formula; space group; functional; volume [Å3/atom]
Ba2Cu2Cd2S5; C2/m; r2SCAN+D3(BJ)-ATM; 23
Al3TeSe2; C2/m; r2SCAN+D3(BJ); 27